Compound & Space group & Case & measured & Method & Result \\
\hline
ordered Cd2Sn0.5Si0.5O4 & P2/m, #10 & at 1.5 GPa & - & r²SCAN & length of lattice vector a 5.542 angstrom; cell length b 3.066 angstrom; length of lattice vector c 9.722 angstrom; density 7.284 g cm⁻³; mean nearest-neighbor separation 2.031 angstrom; shortest Sn–neighbor distance in the first coordination shell 2.058 angstrom \\
Hg3WN4 (mercury tungsten nitride) & I-42m, #121 & +1% uniaxial strain along [001] & - & r²SCAN & length of lattice vector a 5.072 angstrom; length of lattice vector c 10.08 angstrom; density 10.78 g cm⁻³; mean nearest-neighbor separation 2.044 angstrom; shortest N–neighbor distance in the first coordination shell 1.882 angstrom; avg. transverse strain εT -0.411 % \\
intermetallic Ir7Hg & Fm-3m, #225 & -0.5% biaxial strain in the (111) plane & - & r²SCAN & length of lattice vector a 7.803 angstrom; density 21.62 g cm⁻³; mean nearest-neighbor separation 2.751 angstrom; shortest Hg–neighbor distance in the first coordination shell 2.751 angstrom; maximum first-shell Hg–neighbour separation r_max 2.766 angstrom; lattice strain Δd/d0 of the (111) planes 0.344 % \\
V3Mo4 & R-3 & - & - & r²SCAN & length of lattice vector a 11.50 angstrom; length of lattice vector c 5.330 angstrom; density 8.753 g cm⁻³; mean nearest-neighbor separation 2.647 angstrom \\
Ti2CuAl2 & I4mm & +2% biaxial strain in the (001) plane & - & r²SCAN & length of lattice vector a 2.904 angstrom; length of lattice vector c 18.10 angstrom; density 4.639 g cm⁻³; mean nearest-neighbor separation 2.679 angstrom; shortest Al–neighbor distance in the first coordination shell 2.527 angstrom; maximum first-shell Al–neighbour separation r_max 2.904 angstrom \\
cobalt phosphoselenide & P21/c, #14 & at 6 GPa & CoPSe (pyrite-type derivative, Pa-3): density = 6.29 g/cm³ (298 K, high-pressure modification, X-ray density) & HSE06 & length of lattice vector a 5.674 angstrom; cell length b 5.482 angstrom; length of lattice vector c 5.630 angstrom; density 6.626 g cm⁻³; mean nearest-neighbor separation 2.223 angstrom; shortest P–neighbor distance in the first coordination shell 2.191 angstrom \\
intermetallic Ca2HfNb3Ir4 & C222, #21 & at 2 GPa & - & r²SCAN & length of lattice vector a 6.289 angstrom; cell length b 10.44 angstrom; length of lattice vector c 6.290 angstrom; density 10.51 g cm⁻³; mean nearest-neighbor separation 2.724 angstrom; shortest Hf–neighbor distance in the first coordination shell 2.637 angstrom \\
ordered Ga0.25Al0.75P & Pmm2, #25 & +1.5% biaxial strain in the (100) plane & - & PBEsol & length of lattice vector a 3.832 angstrom; cell length b 7.847 angstrom; length of lattice vector c 5.537 angstrom; density 2.738 g cm⁻³; mean nearest-neighbor separation 2.374 angstrom; shortest Ga–neighbor distance in the first coordination shell 2.370 angstrom \\
intermetallic HfPdAu6 & C2/m, #12 & C2/m order with 50% unlike pairs & - & r²SCAN & length of lattice vector a 9.111 angstrom; cell length b 4.122 angstrom; length of lattice vector c 8.429 angstrom; density 17.47 g cm⁻³; mean nearest-neighbor separation 2.867 angstrom \\
ordered MgSn0.5Si0.5N2 & I-4, #82 & -1% uniaxial strain along [001] & - & PBEsol & length of lattice vector a 4.730 angstrom; length of lattice vector c 8.710 angstrom; density 4.285 g cm⁻³; mean nearest-neighbor separation 1.884 angstrom; shortest Mg–neighbor distance in the first coordination shell 2.073 angstrom; maximum first-shell Mg–neighbour separation r_max 2.117 angstrom \\
intermetallic Ru2Ir9Co & P4/mmm, #123 & at 3 GPa & - & r²SCAN & length of lattice vector a 3.813 angstrom; length of lattice vector c 11.42 angstrom; density 19.92 g cm⁻³; mean nearest-neighbor separation 2.681 angstrom; shortest Co–neighbor distance in the first coordination shell 2.680 angstrom; maximum first-shell Co–neighbour separation r_max 2.696 angstrom \\
intermetallic Fe2ZnGa & I4/mmm, #139 & - & - & PBEsol & length of lattice vector a 3.540 angstrom; length of lattice vector c 15.71 angstrom; density 8.323 g cm⁻³; mean nearest-neighbor separation 2.504 angstrom \\
In3Ga4BN8 & P3m1 & - & - & r²SCAN & length of lattice vector a 3.259 angstrom; length of lattice vector c 21.42 angstrom; density 6.287 g cm⁻³; mean nearest-neighbor separation 1.919 angstrom \\
ordered Ca3Mo0.5W0.5O6 & R-3, #148 & - & - & r²SCAN & length of lattice vector a 9.375 angstrom; length of lattice vector c 11.00 angstrom; density 4.237 g cm⁻³; mean nearest-neighbor separation 2.045 angstrom; shortest W–neighbor distance in the first coordination shell 1.932 angstrom; maximum first-shell W–neighbour separation r_max 1.932 angstrom \\
In5PAs4 & I-4 & at 3 GPa & - & r²SCAN & length of lattice vector a 9.450 angstrom; length of lattice vector c 5.977 angstrom; density 5.630 g cm⁻³; mean nearest-neighbor separation 2.565 angstrom; avg. NN distance at the As site (4 neighbors) 2.603 angstrom \\
PdAl & P213 & - & a = 4.867 Å (FeSi type (B20), high-temperature phase); PdAl (rhombohedral, R-3): density = 7.75 g/cm³ (298 K, X-ray density, X-ray diffraction) & r²SCAN & length of lattice vector a 4.864 angstrom; density 7.698 g cm⁻³; mean nearest-neighbor separation 2.555 angstrom \\